Computed values

γ-CuBr (F-43m)
functional: PET-OMAD-S+D3(BJ) (machine-learned potential)
B_0: 61 GPa
measured: bulk modulus = 38.7 GPa

ScIrSi3 (I4mm)
functional: MACE-MPA-0 (machine-learned potential)
B_0: 136 GPa

Fe2SbAsS2 (P-1)
functional: MACE-MPA-0 (machine-learned potential)
B_0: 126 GPa

MgCd2Zn3O6 (P31m)
functional: PBE
B_0: 111 GPa

BaSrTiSnO6 (I-4)
functional: MACE-MPA-0+D3(BJ) (machine-learned potential)
B_0: 160 GPa

GaBP2 (P3m1)
functional: PBEsol
B_0: 112 GPa

YLuTa2O8 (P2)
functional: PBE
B_0: 88 GPa

MgGeO3 (Cm)
functional: rigid-ion Morse (force field)
B_0: 138 GPa
measured: MgGeO3 (ilmenite, R-3): bulk modulus = 195 GPa (powder, isothermal, diamond anvil cell XRD)

Zr3TiO8 (C222)
functional: MACE-MPA-0 (machine-learned potential)
B_0: 159 GPa

Bi4S5Te (C2/m)
functional: PET-OMat-S+D3(BJ) (machine-learned potential)
B_0: 35 GPa

Nb4W8TaMo (Amm2)
functional: PET-OMat-S (machine-learned potential)
B_0: 246 GPa

RuGe (Pm-3m)
functional: r2SCAN
B_0: 232 GPa

3C-SiC (F-43m)
functional: PBE
B_0: 213 GPa
measured: bulk modulus = 227 GPa (3C, Raman)

LuScNi2Sb2 (R3m)
functional: SevenNet-l3i5+D3(BJ) (machine-learned potential)
B_0: 121 GPa

Sn3N4 (I-43d)
functional: PBEsol
B_0: 77 GPa
measured: Sn3N4 (γ, spinel, Fd-3m): bulk modulus = 149 GPa (equation of state)

WMoSi4 (Imma)
functional: SevenNet-0 (machine-learned potential)
B_0: 213 GPa